1. an O vacancy with added 2 F near the interface of amorphous SiO2 on amorphous InGaZnO4 (model 2), 0.5 Å into the amorphous InGaZnO4 from interface 2: HISS (remark: one site in one model; the defect moves or rebonds away from this site; a lower structure may be missing; not checked against measurements) binding energy (positive if bound) relative to 2 free F atoms (Fermi level at the VBM of amorphous InGaZnO4) 2.98 eV, binding energy (positive if bound) relative to 2 free F atoms (Fermi level at mid-gap of amorphous InGaZnO4) 6.54 eV, binding energy (positive if bound) relative to 2 free F atoms (Fermi level at the CBM of amorphous InGaZnO4) 10.09 eV